Computed values

Q: What does r²SCAN-D4//ωB97X-D3(BJ) give for the gas-phase dissociative electron attachment e⁻ + NHiPr → NiPr⁻ + H (parent molecule: isopropylaminyl radical) (remark: not checked against measurements)?
A: The 0 K thermochemical threshold energy is 3.23 eV.

Task: estimate the ωB97M-V//ωB97X-D3(BJ) result for electron-impact ion-pair formation from gas-phase TeOF4 giving TeOF3⁺ and F⁻ (remark: not checked against measurements; unsure, as CCSD(T) disagrees; a ground state's spin is unsure).
Answer: 0 K thermochemical threshold energy 10.68 eV